Relaxed structures from a DFT study of the reaction O-SiH2Me* + H2O → O-SiHMe(OH)* + H2 (co-reactant's ligand exchange; following O-H* + SiH3Me → O-SiH2Me* + H2; the grafted Si is bonded to one O of the surface) on amorphous SiO2 with 4.1 OH per nm²

They can include metastable forms, forms that only their symmetry keeps from distorting, and reference structures, such as a clean host or a free molecule. Many lattices were held, and may come from another functional. Learned potentials proposed many of the starting structures, and made any amorphous part.

A slab (1 C, 16 H, 60 O and 30 Si atoms), relaxed in r2SCAN+rVV10 with the first 34 atoms held:
107
Lattice="12.0481 0 0 -0.1842 12.0409 0 0 0 27.5" pbc="T T F"
H 6.495 8.504 6
H 1.397 2.37 6.221
H 5.891 4.253 6.189
H 11.44 11.547 6.235
O 0.269 11.591 6.618
O 0.771 2.226 6.933
O 8.161 3.645 7.092
H 10.633 4.226 7.212
Si 6.606 3.958 7.436
Si 6.571 8.685 7.449
Si 0.771 0.764 7.654
O 7.192 10.182 7.743
H 2.94 4.14 7.884
Si 9.444 3.98 8.027
O 5.941 2.668 8.148
O 7.549 7.546 8.092
O 5.076 8.57 8.086
O 2.237 0.405 8.21
O 6.488 5.182 8.481
O 9.145 0.083 8.704
O 11.695 0.874 8.784
O 9.067 5.368 8.81
O 3.884 10.753 8.875
O 9.703 2.679 8.951
Si 7.654 6.183 8.968
Si 7.948 10.878 9
Si 3.326 0.06 9.347
Si 10.2 1.178 9.301
Si 4.285 9.267 9.312
O 8.806 9.659 9.647
O 2.968 8.441 9.835
O 6.863 11.426 10.101
O 5.329 9.28 10.562
O 2.308 11.819 10.685
Si 3.019 4.294 9.33
O 3.006 5.89 9.459
O 4.469 1.166 9.662
Si 5.368 2.516 9.671
O 4.39 3.752 9.989
O 1.816 3.584 10.159
O 7.323 6.417 10.537
Si 2.851 7.02 10.572
O 6.529 2.619 10.813
O 10.356 1.094 10.902
Si 9.198 9.473 11.215
O 1.408 6.786 11.281
O 11.734 3.281 11.55
O 10.684 9.999 11.499
O 4.136 7.026 11.576
Si 1.303 3.31 11.673
O 9.008 7.958 11.711
Si 7.11 11.491 11.706
O 9.045 3.185 11.76
Si 10.453 2.368 11.907
Si 4.965 8.398 11.91
O 7.973 0.861 12.039
Si 7.616 2.434 12.01
Si 7.661 7.082 11.966
Si 2.012 0.279 12.141
O 8.179 10.359 12.104
O 1.95 1.914 12.232
O 0.337 11.785 12.386
O 6.412 7.998 12.487
O 1.699 4.571 12.651
Si 1.183 6.121 12.75
O 5.865 11.328 12.726
Si 11.425 10.572 12.815
O 3.971 9.253 12.85
O 7.946 6.054 13.173
O 2.772 11.623 13.265
O 10.719 1.835 13.4
O 11.719 6.133 13.355
O 0.229 9.313 13.364
O 7.153 2.765 13.524
O 1.97 7.175 13.718
O 10.363 11.223 13.879
Si 3.378 10.274 13.956
Si 1.174 8.454 14.372
Si 5.959 11.288 14.379
Si 10.315 0.697 14.474
H 8.033 10.448 14.546
Si 8.238 6.479 14.732
O 8.768 0.948 14.836
Si 11.194 6.606 14.842
O 9.707 7.203 14.752
O 6.24 0.74 14.947
Si 7.402 1.862 14.882
O 2.284 9.504 14.884
O 7.138 10.272 14.862
O 4.577 10.686 14.938
H 7.043 8.369 15.131
O 7.11 7.427 15.355
O 0.154 7.756 15.426
H 2.375 0.762 15.468
O 8.346 5.134 15.642
H 0.503 3.045 15.651
O 11.259 0.863 15.761
H 11.752 4.61 15.806
O 11.099 5.323 15.844
H 9.257 4.968 15.945
H 7.547 3.72 16.066
O 7.319 2.774 16.185
C 1.996 0.916 16.482
Si 0.371 1.788 16.46
H 2.742 1.505 17.025
H 1.731 11.982 16.971
H 11.955 2.165 17.813

A slab (1 C, 18 H, 61 O and 30 Si atoms), relaxed in r2SCAN+rVV10 with the first 34 atoms held:
110
Lattice="12.0481 0 0 -0.1842 12.0409 0 0 0 27.5" pbc="T T F"
H 6.495 8.504 6
H 1.397 2.37 6.221
H 5.891 4.253 6.189
H 11.44 11.547 6.236
O 0.269 11.59 6.618
O 0.771 2.226 6.933
O 8.161 3.645 7.092
H 10.634 4.226 7.212
Si 6.606 3.958 7.436
Si 6.571 8.685 7.449
Si 0.771 0.764 7.654
O 7.192 10.182 7.744
H 2.94 4.14 7.884
Si 9.444 3.98 8.027
O 5.941 2.668 8.148
O 7.549 7.546 8.092
O 5.076 8.57 8.086
O 2.237 0.405 8.21
O 6.488 5.182 8.481
O 9.145 0.083 8.704
O 11.695 0.874 8.784
O 9.067 5.368 8.81
O 3.884 10.753 8.875
O 9.703 2.679 8.951
Si 7.654 6.183 8.968
Si 7.948 10.878 9
Si 3.326 0.06 9.346
Si 10.2 1.178 9.301
Si 4.285 9.267 9.312
O 8.806 9.659 9.647
O 2.968 8.441 9.835
O 6.863 11.426 10.101
O 5.329 9.28 10.562
O 2.308 11.819 10.685
Si 3.015 4.298 9.329
O 3.007 5.894 9.459
O 4.471 1.167 9.661
Si 5.364 2.519 9.669
O 4.385 3.753 9.988
O 1.81 3.591 10.157
O 7.338 6.405 10.546
Si 2.848 7.021 10.575
O 6.53 2.638 10.806
O 10.362 1.093 10.901
Si 9.197 9.476 11.216
O 1.404 6.786 11.282
O 10.69 9.991 11.479
O 11.74 3.276 11.559
O 4.131 7.03 11.581
O 9.059 3.194 11.744
Si 1.308 3.311 11.674
O 9.008 7.961 11.721
Si 7.115 11.498 11.707
Si 10.46 2.363 11.908
Si 4.962 8.402 11.911
O 7.983 0.873 12.006
Si 7.63 2.444 11.984
Si 7.662 7.085 11.971
Si 2.014 0.284 12.14
O 8.178 10.364 12.103
O 1.961 1.918 12.225
O 0.334 11.793 12.361
O 6.411 8.001 12.476
O 1.7 4.572 12.652
Si 1.174 6.119 12.749
O 5.871 11.373 12.74
Si 11.449 10.56 12.786
O 3.987 9.262 12.864
O 7.931 6.085 13.216
O 11.708 6.133 13.348
O 0.271 9.307 13.317
O 2.767 11.618 13.259
O 10.704 1.826 13.405
O 7.187 2.77 13.509
O 1.968 7.16 13.725
O 10.396 11.192 13.864
Si 3.37 10.28 13.961
Si 1.173 8.448 14.362
Si 5.931 11.355 14.393
Si 10.325 0.659 14.458
O 8.745 0.828 14.761
Si 7.457 1.845 14.84
Si 8.162 6.597 14.755
O 9.706 7.087 14.845
H 8.029 10.743 14.806
Si 11.216 6.554 14.866
O 2.287 9.493 14.885
O 7.138 10.386 14.909
O 4.564 10.722 14.941
O 6.219 0.813 14.967
H 7.176 8.669 15.077
O 7.158 7.716 15.293
O 0.129 7.772 15.404
H 1.646 0.789 15.59
O 11.187 0.835 15.789
H 11.941 4.594 15.774
O 7.892 5.339 15.776
H 0.637 2.915 15.915
H 7.679 3.747 15.931
O 11.261 5.274 15.857
O 7.589 2.784 16.128
Si 0.553 1.482 16.327
H 7.495 5.652 16.597
H 10.241 4.053 17.08
H 9.319 2.847 17.234
O 10.171 3.199 17.527
C 0.72 1.261 18.145
H 0.673 0.2 18.404
H 1.684 1.65 18.488
H 11.967 1.792 18.66

A slab (1 C, 18 H, 61 O and 30 Si atoms), relaxed in r2SCAN+rVV10 with the first 34 atoms held:
110
Lattice="12.0481 0 0 -0.1842 12.0409 0 0 0 27.5" pbc="T T F"
H 6.495 8.504 6
H 1.397 2.37 6.221
H 5.891 4.253 6.189
H 11.44 11.547 6.236
O 0.269 11.59 6.618
O 0.771 2.226 6.933
O 8.161 3.645 7.092
H 10.634 4.226 7.212
Si 6.606 3.958 7.436
Si 6.571 8.685 7.449
Si 0.771 0.764 7.654
O 7.192 10.182 7.744
H 2.94 4.14 7.884
Si 9.444 3.98 8.027
O 5.941 2.668 8.148
O 7.549 7.546 8.092
O 5.076 8.57 8.086
O 2.237 0.405 8.21
O 6.488 5.182 8.481
O 9.145 0.083 8.704
O 11.695 0.874 8.784
O 9.067 5.368 8.81
O 3.884 10.753 8.875
O 9.703 2.679 8.951
Si 7.654 6.183 8.968
Si 7.948 10.878 9
Si 3.326 0.06 9.346
Si 10.2 1.178 9.301
Si 4.285 9.267 9.312
O 8.806 9.659 9.647
O 2.968 8.441 9.835
O 6.863 11.426 10.101
O 5.329 9.28 10.562
O 2.308 11.819 10.685
Si 3.011 4.297 9.33
O 2.995 5.891 9.471
O 4.473 1.166 9.664
Si 5.363 2.521 9.669
O 4.385 3.756 9.987
O 1.809 3.573 10.146
O 7.341 6.415 10.544
Si 2.838 7.023 10.584
O 6.532 2.641 10.806
O 10.358 1.09 10.901
Si 9.197 9.481 11.215
O 1.399 6.794 11.298
O 10.691 9.996 11.466
O 11.748 3.267 11.562
O 4.127 7.034 11.584
Si 1.317 3.309 11.671
O 9.009 7.971 11.734
Si 7.112 11.502 11.705
O 9.067 3.192 11.753
Si 10.468 2.357 11.911
Si 4.959 8.403 11.912
O 7.981 0.875 12.011
Si 7.635 2.448 11.98
Si 7.663 7.091 11.973
Si 2.013 0.287 12.138
O 8.179 10.371 12.104
O 1.972 1.918 12.223
O 0.328 11.805 12.344
O 6.408 8 12.483
O 1.72 4.571 12.632
O 5.865 11.385 12.735
Si 1.172 6.108 12.763
Si 11.466 10.554 12.766
O 3.988 9.269 12.865
O 7.943 6.081 13.203
O 0.303 9.31 13.278
O 2.749 11.619 13.272
O 10.711 1.808 13.405
O 11.71 6.112 13.363
O 7.194 2.772 13.51
O 1.965 7.151 13.742
O 10.417 11.169 13.861
Si 3.358 10.277 13.965
Si 10.346 0.632 14.447
Si 1.16 8.442 14.358
Si 5.925 11.36 14.386
O 8.762 0.815 14.759
Si 7.481 1.835 14.825
Si 8.152 6.52 14.766
H 8.028 10.748 14.75
Si 11.308 6.44 14.939
O 2.278 9.486 14.888
O 7.14 10.395 14.892
O 4.557 10.734 14.938
O 6.233 0.818 14.97
O 9.728 6.73 14.998
H 7.27 8.688 15.016
O 7.274 7.75 15.283
O 0.08 7.8 15.379
O 7.584 5.311 15.733
O 11.215 0.776 15.786
H 7.584 3.756 15.938
O 11.766 5.266 15.922
O 7.691 2.782 16.11
H 11.174 4.529 16.183
H 6.946 5.672 16.359
H 9.389 3.002 16.659
O 10.357 3.125 16.754
Si 11.27 1.792 17.081
H 0.602 2.289 17.21
H 0.826 6.233 18.288
H 9.609 0.602 18.446
C 10.658 0.89 18.567
H 11.054 12.02 18.738
H 1.03 6.375 18.99
H 10.735 1.517 19.459

A slab (1 C, 18 H, 61 O and 30 Si atoms), relaxed in r2SCAN+rVV10 with the first 34 atoms held:
110
Lattice="12.0481 0 0 -0.1842 12.0409 0 0 0 27.5" pbc="T T F"
H 6.495 8.504 6
H 1.397 2.37 6.221
H 5.891 4.253 6.189
H 11.44 11.547 6.235
O 0.269 11.591 6.618
O 0.771 2.226 6.933
O 8.161 3.645 7.092
H 10.633 4.226 7.212
Si 6.606 3.958 7.436
Si 6.571 8.685 7.449
Si 0.771 0.764 7.654
O 7.192 10.182 7.743
H 2.94 4.14 7.884
Si 9.444 3.98 8.027
O 5.941 2.668 8.148
O 7.549 7.546 8.092
O 5.076 8.57 8.086
O 2.237 0.405 8.21
O 6.488 5.182 8.481
O 9.145 0.083 8.704
O 11.695 0.874 8.784
O 9.067 5.368 8.81
O 3.884 10.753 8.875
O 9.703 2.679 8.951
Si 7.654 6.183 8.968
Si 7.948 10.878 9
Si 3.326 0.06 9.347
Si 10.2 1.178 9.301
Si 4.285 9.267 9.312
O 8.806 9.659 9.647
O 2.968 8.441 9.835
O 6.863 11.426 10.101
O 5.329 9.28 10.562
O 2.308 11.819 10.685
Si 3.032 4.303 9.327
O 3.042 5.899 9.447
O 4.47 1.164 9.661
Si 5.372 2.511 9.672
O 4.393 3.747 9.993
O 1.82 3.614 10.163
O 7.319 6.418 10.535
Si 2.865 7.017 10.57
O 6.532 2.611 10.815
O 10.356 1.095 10.901
Si 9.198 9.467 11.213
O 1.423 6.751 11.27
O 11.729 3.286 11.531
O 10.687 9.993 11.485
O 4.142 7.03 11.581
Si 1.295 3.317 11.664
O 9.008 7.953 11.706
Si 7.113 11.49 11.706
O 9.043 3.185 11.762
Si 10.452 2.372 11.902
Si 4.969 8.403 11.914
O 7.982 0.857 12.041
Si 7.616 2.43 12.015
Si 7.661 7.078 11.967
Si 2.009 0.281 12.141
O 8.181 10.355 12.103
O 1.941 1.921 12.23
O 0.33 11.792 12.373
O 6.416 8.003 12.489
O 1.678 4.557 12.683
O 5.868 11.332 12.726
Si 1.173 6.125 12.751
O 3.974 9.263 12.849
Si 11.427 10.57 12.798
O 7.943 6.043 13.166
O 11.708 6.157 13.334
O 0.242 9.323 13.349
O 2.761 11.629 13.273
O 10.736 1.841 13.394
O 7.152 2.759 13.527
O 1.968 7.181 13.71
O 10.353 11.222 13.852
Si 3.376 10.279 13.958
Si 1.169 8.457 14.371
Si 5.964 11.284 14.381
Si 10.322 0.696 14.454
H 8.017 10.383 14.473
H 1.312 3.438 14.675
Si 8.247 6.458 14.728
O 9.697 7.219 14.731
O 8.789 0.972 14.845
Si 11.181 6.604 14.839
Si 7.409 1.868 14.892
O 2.285 9.504 14.883
O 7.137 10.257 14.852
O 4.575 10.696 14.937
O 6.262 0.732 14.956
H 7.027 8.322 15.15
H 0.312 2.514 15.42
O 7.099 7.378 15.363
O 0.141 7.765 15.414
O 0.783 3.363 15.479
O 8.395 5.107 15.62
O 11.327 0.883 15.707
H 11.777 4.587 15.714
O 11.103 5.316 15.808
H 9.324 4.958 15.894
H 2.291 0.372 16.003
H 7.584 3.719 16.081
O 7.315 2.781 16.191
H 11.74 10.551 16.391
Si -0.165 11.955 16.849
C 1.792 0.418 16.976
H 1.894 1.437 17.358
H 2.144 11.786 17.652
H 11.343 0.095 18.126

A slab (1 C, 18 H, 61 O and 30 Si atoms), relaxed in r2SCAN+rVV10 with the first 34 atoms held:
110
Lattice="12.0481 0 0 -0.1842 12.0409 0 0 0 27.5" pbc="T T F"
H 6.495 8.504 6
H 1.397 2.37 6.221
H 5.891 4.253 6.189
H 11.44 11.547 6.235
O 0.269 11.591 6.618
O 0.771 2.226 6.933
O 8.161 3.645 7.092
H 10.633 4.226 7.212
Si 6.606 3.958 7.436
Si 6.571 8.685 7.449
Si 0.771 0.764 7.654
O 7.192 10.182 7.743
H 2.94 4.14 7.884
Si 9.444 3.98 8.027
O 5.941 2.668 8.148
O 7.549 7.546 8.092
O 5.076 8.57 8.086
O 2.237 0.405 8.21
O 6.488 5.182 8.481
O 9.145 0.083 8.704
O 11.695 0.874 8.784
O 9.067 5.368 8.81
O 3.884 10.753 8.875
O 9.703 2.679 8.951
Si 7.654 6.183 8.968
Si 7.948 10.878 9
Si 3.326 0.06 9.347
Si 10.2 1.178 9.301
Si 4.285 9.267 9.312
O 8.806 9.659 9.647
O 2.968 8.441 9.835
O 6.863 11.426 10.101
O 5.329 9.28 10.562
O 2.308 11.819 10.685
Si 3.03 4.303 9.328
O 3.038 5.899 9.449
O 4.47 1.165 9.661
Si 5.371 2.512 9.672
O 4.393 3.748 9.992
O 1.819 3.612 10.163
O 7.32 6.418 10.536
Si 2.864 7.017 10.572
O 6.53 2.613 10.815
O 10.356 1.094 10.901
Si 9.199 9.468 11.213
O 1.422 6.753 11.274
O 11.73 3.285 11.534
O 10.689 9.993 11.485
O 4.142 7.03 11.582
Si 1.296 3.315 11.665
O 9.008 7.954 11.707
Si 7.114 11.491 11.706
O 9.043 3.187 11.76
Si 10.451 2.372 11.9
Si 4.968 8.404 11.915
O 7.982 0.859 12.037
Si 7.616 2.431 12.013
Si 7.661 7.079 11.966
Si 2.013 0.28 12.142
O 8.184 10.358 12.104
O 1.943 1.92 12.23
O 0.333 11.792 12.374
O 6.417 8.003 12.489
O 1.679 4.555 12.683
O 5.871 11.333 12.728
Si 1.174 6.123 12.753
Si 11.434 10.567 12.797
O 3.975 9.262 12.852
O 7.943 6.045 13.167
O 11.709 6.156 13.338
O 0.252 9.319 13.343
O 2.767 11.626 13.269
O 10.73 1.838 13.391
O 7.154 2.758 13.527
O 1.971 7.173 13.715
O 10.367 11.215 13.862
Si 3.377 10.28 13.962
Si 1.175 8.454 14.369
Si 5.965 11.285 14.383
Si 10.32 0.691 14.452
H 8.02 10.389 14.482
H 1.34 3.438 14.727
Si 8.247 6.461 14.728
O 9.697 7.222 14.731
O 8.786 0.959 14.838
Si 11.182 6.609 14.84
Si 7.411 1.865 14.89
O 2.29 9.498 14.884
O 7.139 10.258 14.856
O 4.579 10.693 14.94
O 6.261 0.733 14.959
H 7.026 8.324 15.149
H 0.264 2.539 15.389
O 7.1 7.381 15.364
O 0.141 7.771 15.413
O 0.772 3.36 15.504
O 8.397 5.11 15.621
O 11.308 0.9 15.713
H 11.78 4.598 15.727
O 11.104 5.325 15.816
H 9.326 4.963 15.896
H 7.595 3.717 16.075
H 1.634 0.163 16.152
O 7.332 2.778 16.19
H 11.722 10.615 16.561
Si 0.078 12.036 16.691
C 0.119 0.627 18.418
H 0.403 1.681 18.467
H 11.143 0.527 18.787
H 0.779 0.068 19.088
